Computed values

Compound & Symmetry & Case & Theory & Remark & Result \\
\hline
HfO$_{2}$ + 6.25 at.% Lu + 6.25 at.% Ta (cation basis), orthorhombic Pbca, antipolar & - & fully relaxed Hf$_{28}$Lu$_{2}$Ta$_{2}$O$_{64}$ supercell, one special quasi-random structure & r2SCAN+rVV10 & - & effective coordination number of O 3.4; mean bond length of O 2.129 Å \\
interstitial F near the a-HfO$_{2}$/a-InGa$_{3}$Zn$_{2}$O$_{8}$ interface & - & in amorphous HfO$_{2}$, 0.1 Å from interface 1, coordinated by 1 Hf and 1 Zn in charge state +1 and by 2 Hf and 1 Zn in charge state -1 & DFT-HSE06 & one site in one model & net spin moment (charge state +1) 0.00 μB; length of the F atom's shortest bond, to Zn (charge state +1) 2.083 Å; intrinsic atomic orbital (IAO) charge of the F atom (charge state +1) -0.67 e \\
clean molybdenum (110) surface & - & reaction Hf(NMe2)4 → C8H23HfN4* + H* (by C-H scission; Hf(NMe2)4 = tetrakis(dimethylamido)hafnium) at a full inhibitor layer of acetic acid (bound by AcOH → C2H3O* + O* + ½ H2; 3.9 per nm²), less one molecule per cell,, cell footprint 1.54 nm² & r2SCAN+rVV10 & not checked against measurements & reaction energy (from the separated reactants to the adsorbed products) -2.67 eV \\
Sn at the coincidence interface of Cu(111) with Ta-terminated trigonal Ta2N(0001) & - & one solute atom per 0.72 nm², matched at 13:9 surface cells, rotated by 13.9°, Ta2N strained by -1.2% and -1.2% & RPBE & not checked against measurements; an idealized interface, with no sites tried inside the Ta2N & segregation energy from a substitutional site in bulk Cu (negative if bound) (most stable site) -0.34 eV \\
gas-phase electron-impact dissociative ionization e + TiCl(OH) → TiCl⁺ + OH + 2e & - & - & r2SCAN-D4//ωB97X-D3(BJ) & not checked against measurements & thermochemical threshold energy at 0 K 12.35 eV \\
pristine amorphous HfO$_{2}$ surface & - & etch step *HfF3 + HF(g) → *HfF3-F + H (on 1 O) (HF splitting its H-F bond; once the site has reacted with 3 HF), simulation cell with a 1.19 nm² cross-section parallel to the surface & r2SCAN+rVV10 & one patch of a glass that a learned potential made & zero-point correction to the activation barrier (from the adsorbed state) 0.00 eV; zero-point correction to the transition-state energy (relative to the separated reactants) 0.06 eV; zero-point correction to the adsorption energy before reaction 0.06 eV \\
glassy InGaZnO$_{4}$ & - & In atom (bonded to 5 O and 1 H; to 6 O without the defect; 2.14 Å from the defect) at an O vacancy holding two H (charge +2; as one H on metal and a hydroxyl; the missing O was bonded to 2 In and 1 Ga; nearest metals Ga at 1.8 Å, In at 2.1 Å, In at 3.0 Å, Ga at 3.7 Å and Ga at 3.7 Å) & LAK on r2SCAN geometries & such values missed their lab check, which had only other elements; a learned potential made the glass & quadrupole coupling C_Q of ¹¹⁵In -302 MHz \\
TS1 for NH$_{3}$-assisted Si–N hydrolysis of Si(NH$_{2}$)$_{3}$-NHSiH$_{3}$ (Si3N4 cluster model) in water & - & 3 further explicit waters, etchant at 1 mol/L, associative path; at this point: Si-O forms and H transfer & B3LYP-D4/C-PCM & - & Si-N distance (bond to the leaving group) 1.757 Å; magnitude of the imaginary frequency 767 cm-1; Si-O distance (forming bond) 2.000 Å; angle between the forming bond and the bond to the leaving group 87 degrees \\
zinc(II) oxide & P6$_{3}$mc, no. 186 & B4 structure, fully relaxed (pure) shear in the (10$\bar{1}$0)[$\bar{1}$2$\bar{1}$0] system & DFT-r2SCAN & this method missed its lab check & ideal shear strength (first peak of the true stress) 6.84 GPa; ratio of the ideal strength to the shear modulus 0.167 \\
the gas-phase dissociative ionization e⁻ + CHClBr2 → CHBr2 + Cl⁺ + 2 e⁻ & - & - & r2SCAN-D4//ωB97X-D3(BJ) & - & thermochemical threshold energy at 0 K 16.05 eV \\
AuAl intermetallic & P2$_{1}$/m, no. 11 & crystal structure from r2SCAN, cell edges b, a, c in order of increasing length & r2SCAN + Boltzmann transport with a constant mean free path & this method missed its lab check; the bands' parts of the mean Hall coefficient nearly cancel, so unequal scattering could change even its sign; so anisotropic that a polycrystal's value can lie far from the mean & apparent carrier density from the size of the mean Hall coefficient at 295 K 10.3 ×10²² cm⁻³; Hall mobility at 295 K per nm of mean free path 0.448 cm²/(V s) \\
4H-SiC (P63mc) doped with 3.8×10²⁰ cm⁻³ B (0.781% of the C sublattice) & - & periodic neutral impurity centers of 3m symmetry, pseudo-cubic site with a first shell of 4 Si, pristine r2SCAN lattice vectors, non-SOC calculation & TASK on r2SCAN geometries & not checked against measurements; another form is close in energy, and other methods may prefer it; its carriers are neither clearly free nor bound; the valence band edge is ill-defined & shift on doping of the lowest level into which the valence band edge splits (majority spin) -0.097 eV; spectral weight of the lowest level into which the valence band edge splits (majority spin) 41 %; shift on doping of the second-lowest level into which the valence band edge splits (majority spin) 0.156 eV; spectral weight of the second-lowest level into which the valence band edge splits (majority spin) 54 % \\